* H₂ dissociation (H₂* → 2 H*) on Ru(0001) with 1.3 preadsorbed Cp ligands per nm², slab area 1.59 × 10⁻¹⁴ cm² per cell: optB88-vdW//rev-vdW-DF2 (remark: the same calculation in rev-vdW-DF2 missed its lab check on clean surfaces' barriers; the clean surface's cell may differ in width) difference in gas-referenced transition-state energy between the covered and clean surfaces (covered − clean) 0.02 eV
* titanium tin carbide MAX phase: r2SCAN + Boltzmann transport (remark: this method missed its lab check) electron-phonon resistivity at 673 K along [100] 28.9 μΩ cm, phonon-limited electrical resistivity along c at 673 K 72.0 μΩ cm, phonon-limited electrical resistivity at 673 K, averaged over directions 36.1 μΩ cm
* diamond cubic silicon, defect pair of a hydrogen interstitial defect and a carbon interstitial defect (Hᵢ–Cᵢ), charge 0, C1 symmetry, local vibrational mode: the 3rd highest of 7, a bend or wag of H across its bond to C: HSE06 at r2SCAN's lattice vibrational wavenumber in the harmonic approximation using a cell with 64 sites and a single k point 950 1/cm
* hydroxylated anatase TiO2(001), with 4.7 terminal OH per nm², surface O atom (bonded to H and Ti, and to Ti of the adsorbate; donating an H bond to O; level with the adsorbate-free surface's top heavy atom) beside the adsorbed product of the step O-Ti(OiPr)3* + O3 → O-Ti(OiPr)2(OCMe2-OOOH)* (earlier: Ti(OiPr)4 binds at O-H and loses OiPr as iPrOH), coverage 0.78 per nm²: PBEsol ΔSCF on r2SCAN+rVV10 geometries (remark: its lab check passed, but had no case like this; the real surface's full reconstruction is left out; the product may have lower forms) O 1s binding energy (referenced to the vacuum level of the adsorbate-free surface, calibrated to one measured line) 536.79 eV, EB(O 1s) − EB(substrate O 1s) 1.10 eV
* α-Al₂O₃(0001) with no adsorbates, reaction HfCl3* → HfCl2* + Cl* (further dissociation; following HfCl4 → HfCl3* + Cl*; the grafted Hf is bonded to three O of the surface), slab model with a 1.37 nm² lateral cell: r2SCAN+rVV10 (remark: the initial surface has a lower form) zero-point correction to ΔE_rxn 0.00 eV
* intermediate of the gas-phase reaction C6H5NH2 + SiCl(OSiH3)3 → HCl + Si(OSiH3)3(NHC6H5), singlet, whose only reacting bonds are the old H-N and the new Si-N; second reactant: a molecular model of a chloride; surface modeled: silica: PW6B95-D3(BJ)//ωB97X-D3(BJ) (remark: not checked against measurements) H_rel (298 K, separated reactants as zero) 11.6 kJ mol⁻¹
* rupture of the Si–N linkage of Si(NHSiH₃)₃-NH₂, a molecular model of silicon nitride, by F⁻ together with NH₄⁺ in aqueous medium, microsolvated by 3 additional H2O, c(preassociated etchant) = 1 mol/L, associative path: r2SCAN-D4/SMD//B3LYP-D4 (remark: this method missed its lab check) G(reactant complex) − G(separated reactants) at 25 °C 23.2 kJ mol⁻¹, G_rel of the 1st TS (forming Si–F bond, 25 °C, zero at separated reactants) 45.6 kJ mol⁻¹, Gibbs free energy of the intermediate (adduct) relative to the separated reactants at 25 °C -15.3 kJ mol⁻¹, Gibbs free energy of TS2 (Si–N bond cleavage) relative to the separated reactants at 25 °C 7.5 kJ mol⁻¹, ΔG of the product complex vs. separated reactants (25 °C) -25.7 kJ mol⁻¹
* amorphous InGaZnO4 (cooled at 270 K/ps), O atom (bonded to 2 Ga and 1 Zn; 2.95 Å from the defect) at an O vacancy holding one H (charge +1; as H on metal; the missing O was bonded to 2 In, 1 Ga and 1 Zn; nearest metals In at 2.0 Å, Zn at 2.2 Å, In at 2.8 Å, Ga at 3.3 Å and Ga at 3.5 Å): r2SCAN (remark: such values missed their lab check; a learned potential made the glass; includes a lasting rearrangement of the glass) ¹⁷O NMR quadrupolar coupling parameter C_Q 5.22 MHz, asymmetry parameter of the nuclear quadrupole interaction 0.59
* monoclinic zirconia, beryllium replacing zirconium (Be_Zr), most favourable atomic arrangement for each defect charge: DD-r2SCAN (remark: not checked against measurements) lowest diagonal component of the elastic dipole tensor in its principal axes, for charge state -2 and a Fermi level at the valence band edge (positive if it swells the crystal) -2.2 eV, middle eigenvalue of the elastic dipole tensor, charge state -2, EF at the valence band maximum (positive for lattice expansion) 3.6 eV, maximum principal elastic dipole, charge -2, EF − E_VBM = 0 (positive for expansion) 11.6 eV
* bare m-HfO₂(1̄11) surface, C atom (in C9H24HfN3; bonded to 3 H and C; C-C 1.53 Å; one of 2 alike) of the adsorbed product of the step Hf(NEtMe)4 → Hf(NEtMe)3* + NEtMe*, θ = 0.76 nm⁻²: r2SCAN+rVV10 (remark: the product may have lower forms) internuclear distance of the carbon-hydrogen bond 1.09 Å, vertical offset Δz from the highest non-H atom of the pre-adsorption surface 4.8 Å
* intermediate of the Si(CH₃)(OH)₂-NHSiH₃ + HF reaction (SiCN cluster model, Si–N cleavage, in water), 3 further explicit waters, etchant at 1 mol/L, associative path; at this point: adduct: B3LYP-D4/C-PCM distance between the central Si and the leaving N 2.086 Å, Si–F distance to the incoming group 1.714 Å, ∠(new bond, bond to LG) 174 degrees
* P21/c monoclinic ZrO₂ with 6.25% La and 3.12% Ge cation-site substitution and 1.56% compensating O-site vacancies, fully relaxed, single Zr₂₉La₂GeO₆₃ SQS: LDA (remark: not checked against measurements) total energy difference with respect to the polar Pca2_1 polymorph -15.7 meV per formula unit